DFT results

According to PW91, CdMnS2 (R3m, No. 160) (remark: not the ground state; doubtful: it includes the strain energy of another functional's geometry) has a formation energy from the elements of -0.59 eV atom⁻¹. In the lab, unstrained AlN (2H, P63mc) shows a band gap of 6.2 eV (direct). At the HSE06 hybrid DFT level, wurtzite AlN (P63mc) (+0.8% biaxial strain in the (10-10) plane) shows a computed min. direct gap of 5.481 eV. At the DFT (PBEsol) level, HfNbSi4 (F222, No. 22) shows an electronic DOS in a window of about ±0.2 eV centered on the Fermi energy of 0.227 states/eV per atom. According to HSE03, ZrGeO4 (Cmmm) has a computed min. direct gap of 2.824 eV. According to DFT (PBE), CoPd3Ni2 (Amm2, No. 38) ((001) plane strained biaxially by +1%) has an average volume per atom of 13.5 Å^3/atom. According to DFT (PBEsol), MoSnSi (P3212) (-3% biaxial strain in the (0001) plane, other dimensions held) has a nearest-neighbor distance averaged over all atoms of 2.687 Å, a shortest Mo nearest-neighbour distance of 2.674 Å and a maximum first-shell bond length around molybdenum of 2.797 Å. According to DFT (PBE), Ti3Pt2CuAl6 (Imm2, No. 44) ((010) plane strained biaxially by +2%) has a computed band-gap energy of 0.00 eV. At the LAK level, HfZr2N3 (P-3m1, No. 164) shows an electronic DOS in a window of about ±0.2 eV centered on the Fermi energy of 0.314 states/eV per atom. According to PBEsol+D3(BJ), InAlP2 (P-4m2, No. 115) (under uniaxial strain of +1% in the [001] direction) has an average volume per atom of 22.6 Å^3/atom. At the PET-OMAD-S+D3(BJ) (machine-learned potential) level, InGaTe2 (P63mc) shows a min. optical phonon freq. at Γ (imag. as negative) of 22.41 1/cm. At the GW (G0W0 from PBE) level, B2AsSb (P-4m2) (-2% biaxial strain in the (001) plane) shows a computed min. direct gap of 1.460 eV. At the DFT (PBEsol) level, titanium (P6/mmm, No. 191) (remark: doubtful: the average over energy may be far from the value at the Fermi level itself, and can even change the other way) shows an electronic DOS in a window of about ±0.2 eV centered on the Fermi energy of 0.968 states/eV per atom. According to DFT (PBEsol), Sn5SSe4 (R-3m, No. 166) (+1% biaxial strain parallel to (0001), zero out-of-plane strain) has a nearest-neighbor distance averaged over all atoms of 2.965 Å, a shortest Sn nearest-neighbour distance of 2.909 Å and a maximum first-shell bond length around tin of 2.990 Å. According to PET-MAD-S 1.6 (machine-learned potential), CGeSi4 (P3m1, No. 156) has a second-order elastic constant C44 of 58.90 GPa, a VRH Poisson's ratio of 0.252, a Vickers hardness predicted by an empirical model of 9.408 GPa, a longitudinal wave speed cL in a polycrystal of 7.680 km s⁻¹, a polycrystalline transverse sound velocity of 4.425 km s⁻¹ and a Debye temperature from elastic constants of 567.5 K. According to DFT (PBE), NaLiVO2 (Cm, No. 8) has an electronic DOS in a window of about ±0.4 eV centered on the Fermi energy of 0.446 states/eV per atom and a largest atomic spin magnetic moment of 1.782 μB. According to DFT (PBE), NiWNb2Mo4 (P4/mmm, No. 123) ((001) plane strained biaxially by +1.5%) (remark: doubtful) has an energy difference ΔE with respect to the unstrained lattice of 7.882 meV/atom.